Simulation summary

isolated neutral Ge–Sn atom pair, ΔE = E_pair − ΣE_atom, lowest electronic state identified by scalar-relativistic LDA (remark: not checked against measurements) -> pair potential V(r) at r = 0.3 Å 9686.6 eV, pair potential V(r) at r = 0.35 Å 6514.6 eV, pair potential V(r) at r = 0.4 Å 4595.8 eV, pair potential V(r) at r = 0.45 Å 3257.5 eV, pair potential V(r) at r = 0.5 Å 2321.0 eV, pair potential V(r) at r = 0.6 Å 1275.0 eV
the reaction RuO(Cp)* → RuO* + (Cp)* on Ru(0001) by harmonic transition-state theory on rev-vdW-DF2 (remark: this method missed its lab check on barriers; only an estimate, as no saddle converged) -> base-10 logarithm of the forward reaction rate constant in s⁻¹ at 200 °C 5.5, base-10 logarithm of the forward reaction rate constant in s⁻¹ at 300 °C 6.7, base-10 logarithm of the forward reaction rate constant in s⁻¹ at 400 °C 7.6, 300 °C reverse rate constant per site at unit coverages, log10(k/s⁻¹) 4.1
SiO2 on Si(001) (model 3), regular Si-Si bond with added H (charge -1; 0.5 Å into the Si from the interface; nearest its centre are Si at 0.7 Å, O at 1.2 Å and O at 1.9 Å) in a stack by PBEsol on HSE06 geometries (remark: atoms' shifts narrowly missed their lab check; one small model of the interface; the passivant doesn't stay bonded at the defect; the named bond stays whole, and another breaks) -> O 1s ΔBE due to the defect (initial state, single atom, r = 3.4 Å from the defect centre) -0.48 eV, O 1s ΔBE due to the defect (initial state, single atom, r = 3.6 Å from the defect centre) -0.41 eV, Si 2p ΔBE due to the defect (initial state, single atom, r = 3.8 Å from the defect centre) -0.44 eV, O 1s ΔBE due to the defect (initial state, single atom, r = 4.0 Å from the defect centre) -0.24 eV, Si 2p ΔBE due to the defect (initial state, single atom, r = 4.1 Å from the defect centre) -0.86 eV, average initial-state Si 2p BE shift due to the defect for the 2 atoms in the lower-valued of 2 groups 4.5 Å from its center -0.25 eV
Si(100)-(2×1), with one H on each dimer atom, after adsorbing 1.7 HF per nm², 1.18 nm² cell by r2SCAN+rVV10 (remark: a rebuilt layer, which a real surface needn't reach) -> mean Bader charge of added F bonded to 1 Si -0.88 e, ⟨d(F–Si)⟩ for added F bonded to 1 Si 1.601 Å
the gas-phase dissociation SiF2ClBr⁺ → SiF2Br⁺ + Cl by ωB97M-V//ωB97X-D3(BJ) (remark: not checked against measurements) -> dissociation energy D_0 1.96 eV
β-Si3N4(0001) with 6.0 NH2/nm² and 6.0 NH/nm², band of the N-H stretch of hydrogen-bonded NH2 bonded to Si (one mode per cell) at the reacting site after the step N-H* + Hf(NMe2)4 → N-Hf(NMe2)3* + HNMe2, slab model with a cell area of 1.5 nm² by GGA-PBEsol (remark: the product may have lower forms) -> d_avg of the bonds involved in the stretching mode 1.034 Å
bare amorphous InGaZnO4, Cl atom (bonded to Al, and to Zn of the surface) of intact adsorbed AlCl3, coverage 0.86 per nm² by PBEsol ΔSCF on r2SCAN+rVV10 geometries (remark: its lab check passed, but had no case like this; one small patch, and a learned potential made the glass) -> Cl 2p3/2 binding energy (referenced to the vacuum level of the adsorbate-free surface, calibrated to one measured line) 204.56 eV
B-Nb2O5, As-for-O substitution, Wyckoff position 8f, coordinated by 2 Nb at 1.94 Å on average by r2SCAN meta-GGA -> r_min(As–O), charge state q = +5 1.73 Å, magnitude of the As displacement from its lattice site for defect charge +5 1.42 Å, r_min(As–O), charge state q = +3 1.80 Å, magnitude of the As displacement from its lattice site for defect charge +3 1.24 Å, r_min(As–Nb), charge state q = -1 2.26 Å, magnitude of the As displacement from its lattice site for defect charge -1 0.43 Å